Computed values

formula & space group & case & method & VBM depth below vacuum [eV] \\
\hline
In2Al3As5 & Cm & (010) surface, 8.3 Å film & mBEEF & 5.65 \\